crystal & system & functional & remark & quadrupole coupling C_Q of ⁷¹Ga [MHz] \\
\hline
melt-quenched amorphous InGaZnO$_{4}$ (quench rate 3 K/ps) & Ga atom (bonded to 4 O at 1.82 to 1.87 Å), quenched sample no. 8, free of defects & HSE06 on r²SCAN geometries & such values missed their lab check; a learned potential made the glass; the sign means little, as η is near 1 & -14.0 \\